DFT results

## B2 TiRu (Pm-3m), +2% axial strain in the [001] direction
SevenNet-l3i5 (machine-learned potential) results
strain energy: 3.982 meV/atom
uniaxial stress (tension positive): 4.321 GPa

## Ge1 Si2 (C2/c), biaxial ε_∥ = -3.6%, (001) plane
PET-OMAD-S (machine-learned potential) results
strain energy: 33.26 meV/atom
average in-plane stress (tensile positive): -7.477 GPa

## Co2 Ir1 (C2/c), -2.25% equibiaxial strain in (001), other strain components zero
MACE-MPA-0 (machine-learned potential) results
strain energy: 24.19 meV/atom
average in-plane stress (tensile positive): -15.31 GPa

## As1 Ga3 P1 Sb1 (P3m1), biaxial ε_∥ = +1.5%, (0001) plane
PET-OMat-S (machine-learned potential) results
strain energy: 4.364 meV/atom
average in-plane stress (tensile positive): 1.786 GPa